Simulation summary

At the PBE+U level, Eu2Cu12Zn3Ga2 (R-3m) shows a calculated band gap on the k-point mesh, which may exceed the true gap (0 if below 0.1 eV) of 0.00 eV.

At the r²SCAN level, SnNiSbF7 (Cmcm, #63) shows a calculated band gap on the k-point mesh, which may exceed the true gap (0 if below 0.1 eV) of 0.00 eV.

At the PBE+U level, RbFeHfF7 (Cmcm, #63) shows a calculated band gap on the k-point mesh, which may exceed the true gap (0 if below 0.1 eV) of 4.42 eV.

At the PBE level, Sc6Cr16Au7 (Fm-3m, #225) shows a calculated band gap on the k-point mesh, which may exceed the true gap (0 if below 0.1 eV) of 0.00 eV.

According to PBE+U, Cs2Co3SnF12 (R-3m, #166) has a calculated band gap on the k-point mesh, which may exceed the true gap (0 if below 0.1 eV) of 2.18 eV.

At the PBE level, Ho3Mn4Ga4 (I-43m, #217) (remark: 4f levels left out) shows a calculated band gap on the k-point mesh, which may exceed the true gap (0 if below 0.1 eV) of 0.00 eV.

At the r²SCAN level, Co3Fe2O6 (Pnnm, #58) shows a calculated band gap on the k-point mesh, which may exceed the true gap (0 if below 0.1 eV) of 0.28 eV.

According to PBE, Er3Tb5Co2Pb2 (F-43m) (remark: 4f levels left out) has a calculated band gap on the k-point mesh, which may exceed the true gap (0 if below 0.1 eV) of 0.00 eV.

According to PBE, TmLaMn2Ag4 (Cmcm, #63) (remark: 4f levels left out) has a calculated band gap on the k-point mesh, which may exceed the true gap (0 if below 0.1 eV) of 0.00 eV.

At the PBE+U level, Cu3NiO3 (R-3c, #167) shows a calculated band gap on the k-point mesh, which may exceed the true gap (0 if below 0.1 eV) of 0.00 eV.

According to r²SCAN, NiAs2O4 (P42/mbc, #135) has a calculated band gap on the k-point mesh, which may exceed the true gap (0 if below 0.1 eV) of 2.53 eV.

According to r²SCAN, Cs2FeP2O7 (Cc, #9) has a calculated band gap on the k-point mesh, which may exceed the true gap (0 if below 0.1 eV) of 1.53 eV.

At the PBE level, Nd2Ni2Cd (P4/mbm, #127) (remark: 4f levels left out) shows a calculated band gap on the k-point mesh, which may exceed the true gap (0 if below 0.1 eV) of 0.00 eV.

According to r²SCAN, Na4VF7 (P1, #1) has a calculated band gap on the k-point mesh, which may exceed the true gap (0 if below 0.1 eV) of 1.19 eV.

According to PBE+U, Gd2Fe5B2C2 (C2/m, #12) has a calculated band gap on the k-point mesh, which may exceed the true gap (0 if below 0.1 eV) of 0.00 eV.

According to PBE, TmPrFe4Co13 (R3m) (remark: 4f levels left out) has a calculated band gap on the k-point mesh, which may exceed the true gap (0 if below 0.1 eV) of 0.00 eV.

At the PBE level, Mg3Co2Ga7 (C2/c) shows a calculated band gap on the k-point mesh, which may exceed the true gap (0 if below 0.1 eV) of 0.00 eV.

At the PBE level, La2Ni7AlGe2 (P2/m) shows a calculated band gap on the k-point mesh, which may exceed the true gap (0 if below 0.1 eV) of 0.00 eV.

At the PBE+U level, Gd2Pd2Pb (P4/mbm, #127) shows a calculated band gap on the k-point mesh, which may exceed the true gap (0 if below 0.1 eV) of 0.00 eV.

At the PBE+U level, Ruddlesden–Popper Sr3V2O7 (I4/mmm) shows a calculated band gap on the k-point mesh, which may exceed the true gap (0 if below 0.1 eV) of 1.06 eV.

At the r²SCAN level, Li2CrNiO4 (Imma, #74) shows a calculated band gap on the k-point mesh, which may exceed the true gap (0 if below 0.1 eV) of 0.00 eV.

According to PBE, Tb2Co15Ga2C3 (R-3m, #166) (remark: 4f levels left out) has a calculated band gap on the k-point mesh, which may exceed the true gap (0 if below 0.1 eV) of 0.00 eV.

According to PBE, Re2FeCo20B6 (Fm-3m, #225) has a calculated band gap on the k-point mesh, which may exceed the true gap (0 if below 0.1 eV) of 0.00 eV.

According to PBE+U, Sr2Cr2Ti4O13 (C2/m, #12) has a calculated band gap on the k-point mesh, which may exceed the true gap (0 if below 0.1 eV) of 2.31 eV.